First-principles data

When the gas-phase reaction Ru(C2H5)Cp(CO)2 + SiH3NHSiH3 → Ru(N(SiH3)2)Cp(CO)2 + C2H6 (second reactant: a molecular model of an imide bridge; surface modeled: silicon nitride) is calculated with transition-state theory with Eckart tunneling on PBE0-D3(BJ)//ωB97X-D3(BJ) (remark: not checked against measurements; one step's saddle wasn't found in DFT), the log10 k$_{HPL}$ at 100 °C (k in cm³/molecule/s) is -42.0, the log10 k$_{HPL}$ at 200 °C (k in cm³/molecule/s) is -36.5, the log10 k$_{HPL}$ at 300 °C (k in cm³/molecule/s) is -32.8 and the log10 k$_{HPL}$ at 400 °C (k in cm³/molecule/s) is -30.2.
When the gas-phase abstraction SiH2Cl2 + Br → SiHCl2 + HBr is calculated with transition-state theory with Eckart tunneling on ωB97M-V//ωB97X-D3(BJ), the log10 k$_{HPL}$ at 100 °C (k in cm³/molecule/s) is -14.3, the log10 k$_{HPL}$ at 200 °C (k in cm³/molecule/s) is -13.4, the log10 k$_{HPL}$ at 300 °C (k in cm³/molecule/s) is -12.8 and the log10 k$_{HPL}$ at 400 °C (k in cm³/molecule/s) is -12.4.
We ran transition-state theory with Eckart tunneling on r2SCAN-D4//ωB97X-D3(BJ) on the gas-phase ligand exchange NbCp(CO)4 + AlCl3 → NbCl(CO)4 + AlCpCl2 (remark: not checked against measurements; in ωB97M-V at 300 °C it's limited by the products' separation, so only an upper bound; one step's saddle wasn't found in DFT) and found that its log10 k$_{HPL}$ at 100 °C (k in cm³/molecule/s) is -28.6, its log10 k$_{HPL}$ at 200 °C (k in cm³/molecule/s) is -24.3, its log10 k$_{HPL}$ at 300 °C (k in cm³/molecule/s) is -21.6 and its log10 k$_{HPL}$ at 400 °C (k in cm³/molecule/s) is -19.9.
We ran transition-state theory with Eckart tunneling on PW6B95-D3(BJ)//ωB97X-D3(BJ) on the gas-phase abstraction reaction between Ir(Me-amd)(CO)$_{2}$ and CH$_{3}$ producing Ir(CH$_{3}$NC(CH$_{2}$)NCH$_{3}$)(CO)$_{2}$ plus CH$_{4}$ (Me-amd: N,N'-dimethylacetamidinate) (remark: not checked against measurements) and found that its log10 k$_{HPL}$ at 100 °C (k in cm³/molecule/s) is -17.2, its log10 k$_{HPL}$ at 200 °C (k in cm³/molecule/s) is -16.5, its log10 k$_{HPL}$ at 300 °C (k in cm³/molecule/s) is -16.0 and its log10 k$_{HPL}$ at 400 °C (k in cm³/molecule/s) is -15.6.
When gas-phase ligand exchange between SiBr$_{4}$ and In(CH$_{3}$)$_{3}$ to form SiBr$_{3}$CH$_{3}$ and In(CH$_{3}$)$_{2}$Br is calculated with transition-state theory with Eckart tunneling on PW6B95-D3(BJ)//ωB97X-D3(BJ) (remark: not checked against measurements), the log10 k$_{HPL}$ at 100 °C (k in cm³/molecule/s) is -28.4, the log10 k$_{HPL}$ at 200 °C (k in cm³/molecule/s) is -25.7, the log10 k$_{HPL}$ at 300 °C (k in cm³/molecule/s) is -23.9 and the log10 k$_{HPL}$ at 400 °C (k in cm³/molecule/s) is -22.6.
When the gas-phase insertion NbF5 + GeH2 → Nb(GeH2F)F4 is calculated with transition-state theory with Eckart tunneling on ωB97M-V//ωB97X-D3(BJ) (remark: this method missed its lab check on rates; in ωB97M-V at 300 °C it's limited by collisions, so only an upper bound; overstated, as the saddle lies below the reactants; may be far slower at low pressure), the log10 k$_{HPL}$ at 100 °C (k in cm³/molecule/s) is -9.5, the log10 k$_{HPL}$ at 200 °C (k in cm³/molecule/s) is -9.5, the log10 k$_{HPL}$ at 300 °C (k in cm³/molecule/s) is -9.5 and the log10 k$_{HPL}$ at 400 °C (k in cm³/molecule/s) is -9.6.
When the gas-phase protolysis PtH(MeCp)(CH3)2 + H2 → PtH2(MeCp)(CH3) + CH4 is calculated with transition-state theory with Eckart tunneling on PBE0-D3(BJ)//ωB97X-D3(BJ) (remark: the same calculation in ωB97M-V missed its lab check on rates; part of the path wasn't followed, so the barrier may be higher), the log10 k$_{HPL}$ at 100 °C (k in cm³/molecule/s) is -35.4, the log10 k$_{HPL}$ at 200 °C (k in cm³/molecule/s) is -30.4, the log10 k$_{HPL}$ at 300 °C (k in cm³/molecule/s) is -27.2 and the log10 k$_{HPL}$ at 400 °C (k in cm³/molecule/s) is -24.9.
We ran transition-state theory with Eckart tunneling on CCSD(T)//ωB97X-D3(BJ) on the gas-phase oxidative addition Mo(CO)5 + H2S → MoH(SH)(CO)5 (remark: the same calculation in ωB97M-V missed its lab check on rates; overstated, as the saddle lies below the reactants; may be far slower at low pressure; its basis overbinds saddles with such heavy atoms, so the barrier is probably too low) and found that its log10 k$_{HPL}$ at 100 °C (k in cm³/molecule/s) is -12.2, its log10 k$_{HPL}$ at 200 °C (k in cm³/molecule/s) is -12.3, its log10 k$_{HPL}$ at 300 °C (k in cm³/molecule/s) is -12.3 and its log10 k$_{HPL}$ at 400 °C (k in cm³/molecule/s) is -12.3.
We ran transition-state theory with Eckart tunneling on ωB97M-V//ωB97X-D3(BJ) on NiCl$_{2}$ + N$_{2}$O → NiOCl$_{2}$ + N$_{2}$ (O transfer, gas phase) (remark: this method missed its lab check on rates; needs a change of spin, so may be far slower; a path in another spin may be far faster; a far lower saddle may exist) and found that its log10 of the rate constant in cm³ molecule⁻¹ s⁻¹ (100 °C, quintet path, high-pressure limit) is -47.9, its log10 of the rate constant in cm³ molecule⁻¹ s⁻¹ (200 °C, quintet path, high-pressure limit) is -40.0, its log10 of the rate constant in cm³ molecule⁻¹ s⁻¹ (300 °C, quintet path, high-pressure limit) is -34.9 and its log10 of the rate constant in cm³ molecule⁻¹ s⁻¹ (400 °C, quintet path, high-pressure limit) is -31.2.
When the homogeneous gas-phase protolytic reaction between Nb(OH)2F3 and H2O producing Nb(OH)3F2 and HF is calculated with transition-state theory with Eckart tunneling on ωB97M-V//ωB97X-D3(BJ) (remark: this method missed its lab check on rates; a lower saddle may exist), the log10 k$_{HPL}$ at 100 °C (k in cm³/molecule/s) is -15.4, the log10 k$_{HPL}$ at 200 °C (k in cm³/molecule/s) is -15.0, the log10 k$_{HPL}$ at 300 °C (k in cm³/molecule/s) is -14.7 and the log10 k$_{HPL}$ at 400 °C (k in cm³/molecule/s) is -14.4.
When the gas-phase reaction MoCp2 + SiH(OSiH3)3 → MoH(Si(OSiH3)3)Cp2 (second reactant: a molecular model of a hydride; surface modeled: silica) is calculated with transition-state theory with Eckart tunneling on PW6B95-D3(BJ)//ωB97X-D3(BJ) (remark: not checked against measurements; spin-contaminated; needs a change of spin, so may be far slower; another path, which needs no crossing of spins, may set the rate), the base-10 logarithm of the bimolecular rate constant in cm³ molecule⁻¹ s⁻¹ for the singlet path at 100 °C in the high-pressure limit is -16.5, the base-10 logarithm of the bimolecular rate constant in cm³ molecule⁻¹ s⁻¹ for the singlet path at 200 °C in the high-pressure limit is -16.3, the base-10 logarithm of the bimolecular rate constant in cm³ molecule⁻¹ s⁻¹ for the singlet path at 300 °C in the high-pressure limit is -16.1 and the base-10 logarithm of the bimolecular rate constant in cm³ molecule⁻¹ s⁻¹ for the singlet path at 400 °C in the high-pressure limit is -15.9.
We ran transition-state theory with Eckart tunneling on PW6B95-D3(BJ)//ωB97X-D3(BJ) on the gas-phase protolysis WH(CH3O)Cp2 + CH3OH → W(CH3O)2Cp2 + H2 (remark: the same calculation in ωB97M-V missed its lab check on rates) and found that its log10 k$_{HPL}$ at 100 °C (k in cm³/molecule/s) is -43.5, its log10 k$_{HPL}$ at 200 °C (k in cm³/molecule/s) is -37.3, its log10 k$_{HPL}$ at 300 °C (k in cm³/molecule/s) is -33.2 and its log10 k$_{HPL}$ at 400 °C (k in cm³/molecule/s) is -30.3.